First-principles data

According to PBE+D3(BJ), AlB5Sb6 [No. 189] has a volume per atom of 22.7 Å³ per atom. At the WC level, TiTaMoSi6 [P2] shows a N(E) within ~0.2 eV of EF of 0.327 states/eV per atom.